monoclinic hafnium oxide, lutetium–scandium complex (Lu(Hf)–Sc(Hf)), charge -1, spin 1/2, about C1 symmetry, nucleus: Hf with 7 O at 2.04 to 2.23 Å, 2.2 Å from the atom with the most spin by HSE06 (remark: this charge is never the stable one; the isotropic part lacks core polarization) → isotropic component of the ¹⁷⁷Hf hyperfine tensor -16.5 MHz, ¹⁷⁷Hf anisotropic hyperfine parameter b (A∥ = a + 2b) -0.70 MHz